Calculated properties

[r²SCAN+rVV10] LiBr2 (space group I4/mmm): formation enthalpy = -1.07 eV atom⁻¹
[r2SCAN] LiB6 (space group Cmmm): formation enthalpy = -0.18 eV atom⁻¹
[PBE] LiIr2Be (space group Fm-3m): formation enthalpy = -0.20 eV atom⁻¹
[PBEsol] BiPaO4 (space group I41/amd): formation enthalpy = -2.71 eV atom⁻¹
[r²SCAN+rVV10] Bi2SCl (space group R-3m): formation enthalpy = -0.56 eV atom⁻¹
[r2SCAN] fcc Ga: formation enthalpy = 0.14 eV atom⁻¹
[r²SCAN+rVV10] SnCl3F (space group C2221): formation enthalpy = -1.56 eV atom⁻¹
[vdW-DF3-opt2] K2AgAs (space group Cmcm): formation enthalpy = -0.43 eV atom⁻¹